DFT results

Compound & Symmetry & Case & Functional & Remark & Result & experiment \\
\hline
tetragonal YPd5Al & P4/mmm & Ni-on-Pd substitution (12-fold site), 1 in 20 & GGA-PBEsol & - & substitution energy 1.07 eV & - \\
In2Ga3AlN6 & R3 & C substituting for N (site 4 of 4), 1 in 12 & r²SCAN & - & net spin moment of the cell 0.997 μB; largest spin moment on one atom 0.299 μB & - \\
hexagonal V5P3 & P63/mcm & neutral C in an interstitial position, 32-atom cell, P-rich & GGA-PBEsol & - & formation energy -1.36 eV & - \\
orthorhombic silver indium telluride(010) & Pna21 & 9.1 Å film & GGA-PBEsol & - & surface energy 0.26 J/m² & - \\
orthorhombic U2TlSe6(100) & Immm & 3.9 Å film & PBEsol+SOC & - & surface energy 0.60 J/m² & - \\
A15 molybdenum & - & - & r²SCAN & - & lattice constant a 5.027 Å; density 10.03 g/cm³; mean distance to the nearest neighbour 2.588 Å; shortest distance between two atoms 2.514 Å & Mo (bcc, Im-3m): density 10.22 g/cm³ (293 K) \\
tetragonal SrRhGa(100) & P4/nmm & 17.4 Å film & GGA-PBEsol & - & density of states within about 0.2 eV of the Fermi level 0.528 states/eV per atom & - \\
MgCd2ZnO4 & C2/m & neutral O vacancy (next to 3 Cd, 1 Mg and 2 Zn), 32-atom cell & HSE & - & mean outward shift of the defect site's first shell of neighbours -0.033 Å; largest shift of a host atom 0.354 Å & - \\
tetragonal SiGeS4 & I41/a & - & MACE-MPA-0+D3(BJ) (machine-learned potential) & - & shear modulus (Hill average) 12.96 GPa; Young's modulus (Hill average) 32.69 GPa; highest zone-centre vibration of the computed cell 531.2 cm⁻¹; energy of mixing from GeS2 and SiS2 in the P42/nmc structure -10.78 meV/atom; Poisson's ratio (Hill average) 0.261 & - \\
monoclinic HfZrGa2 & C2 & neutral O in an interstitial position, 32-atom cell, from the pure elements & r²SCAN & - & formation energy -4.04 eV & - \\
Rb2LaNb2O7Cl & P4/mmm & N substituting for O (6-fold site), 14.3% N & B3LYP & - & calculated widest gap near the Fermi level 0.484 eV; net spin moment of the cell 1 μB & - \\
monoclinic LaZrTe3(100) & C2/m & 12.6 Å film & r²SCAN & - & work function 3.79 eV & - \\
trigonal Sr2Ni3(10-10) & P-3m1 & 3.5 Å film & GGA-PBEsol & - & magnetic moment 0.25 μB per atom & - \\
RbAgHgTe2 & C2/m & (100) surface, 13.7 Å film & DFT-LDA & - & electron affinity 3.89 eV & - \\
monoclinic Pt4Zn3Ga & C2/m & Al-on-Ga substitution, 1 in 4 & HSE & - & density of states within about 0.4 eV of the Fermi level 0.177 states/eV per atom & - \\
trigonal RbLiCrO4 & P31c & H-on-O substitution (5-fold site), 1 in 24 & HSE & - & net spin moment of the cell 1 μB; largest spin moment on one atom 0.929 μB & - \\
monoclinic ScIn3S6(010) & P21/m & 3.8 Å film & HISS & - & calculated band gap 3.06 eV & - \\
ScPt12Sn3 & P4/mmm & neutral Sc-on-Sn antisite (site 1 of 2), 32-atom cell & HSE & - & density of states within about 0.4 eV of the Fermi level 0.406 states/eV per atom & - \\
tetragonal MnPt5P & P4/mmm & neutral Mn-site vacancy, 28-atom cell & r²SCAN & - & mean outward shift of the defect site's first shell of neighbours -0.023 Å; largest shift of a host atom 0.042 Å & - \\
cubic IrCuAl2 & Fm-3m & neutral Ir-on-Cu antisite defect, 32-atom cell, from the pure elements & vdW-DF-cx & doubtful: it includes the strain energy of another functional's geometry & formation energy -1.59 eV & - \\
In3GaN2As2 & Amm2 & Cd substituting for Ga, 1 in 4 & DFT-LDA & - & density of states within about 0.4 eV of the Fermi level 0.201 states/eV per atom & - \\
Mg2Zn5CdSe8 & P1 & close pair & r²SCAN & - & calculated widest gap near the Fermi level 2.028 eV; calculated gap between filled and empty levels 2.028 eV & - \\
tetragonal SrZrPd2 & P4/mmm & neutral Zr-site vacancy, 32-atom cell, from the pure elements & SevenNet-l3i5 (machine-learned potential) & - & formation energy 1.41 eV & - \\
YMoN3 & Pmc21 & (010) surface, 11.8 Å film & HSE12s & - & ionization energy 5.68 eV & - \\
tetragonal MnHfAs2O8 & I-4m2 & neutral As-site vacancy (site 2 of 2), 36-atom cell & GGA-PBEsol & not the ground state & net spin moment of the cell 10 μB; largest spin moment on one atom 4.220 μB & - \\
ramsdellite TiO2 & Pnma & Mg substituting for Ti, 1 in 8 & PBE0 & - & calculated widest gap near the Fermi level 3.324 eV; calculated gap between filled and empty levels 3.324 eV; net spin moment of the cell 2 μB; largest spin moment on one atom 0.564 μB & undoped TiO2 (anatase, I41/amd): band gap 3.23 eV \\
triclinic Mg2CuAs2O8(001) & P-1 & 12.4 Å film & r²SCAN & - & calculated band gap 1.80 eV & - \\
tetragonal Hf2MnIr2NiAl2 & P-4m2 & - & HSE & - & volume 14.7 Å³ per atom & - \\
tetragonal La3TiPd12 & P4/mmm & - & r²SCAN & - & lattice constant a 4.134 Å; lattice constant c 16.45 Å & - \\
rhombohedral Ba2Pd3In & R-3m & - & TM & - & density of states within about 0.4 eV of the Fermi level 0.600 states/eV per atom & - \\
orthorhombic LuPd2Si & Pnma & - & r²SCAN & - & lattice constant a 7.151 Å; lattice constant b 6.961 Å; lattice constant c 5.425 Å; density 10.23 g/cm³; mean distance to the nearest neighbour 2.569 Å; shortest distance between two atoms 2.457 Å & - \\
tetragonal MgCd4Se5(100) & I-4 & 19.1 Å film & GGA-PBEsol & - & ionization energy 5.60 eV & - \\